F in-diffusion at the Si/Ti-terminated C54-TiSi2(131) surface, axes a < b < c, 1.4 F atoms/nm², from its most stable site up to 2.15 Å deep to that 2.15 to 4.3 Å deep by rev-vdW-DF2 (remark: not checked against measurements; a host atom moved far off its site; metastable, as a structure with a displaced host atom lies lower; the saddle leads to a state with a displaced host atom) → rate prefactor (300 °C) 4.7e+12 s⁻¹